- SiMe3(NHSiMe3) adsorbed on fluorinated monoclinic HfO2(001), with 7.6 bridging F per nm², adsorbed without dissociation, 0.95/nm²: r2SCAN+rVV10 (remark: one of several forms of this termination; the surface is metastable, as it has a lower form) shortest bond from adsorbate C to surface Hf 2.85 Å, largest change in Si-C bond length on adsorption 0.022 Å